(2×2)-O/Ru(0001) (0.25 ML, hcp hollow), P atom (bonded to 3 Cl, and to Ru of the surface) of intact adsorbed PCl3, adsorbed at an areal density of 0.99/nm²
functional: r2SCAN ΔSCF on r2SCAN+rVV10 geometries
remark: its lab check passed, but had no case like this; at best metastable, as a reacted form is lower
binding energy of the P 2p3/2 photoemission line (zero at the Fermi level, calibrated using one measured line): 132.13 eV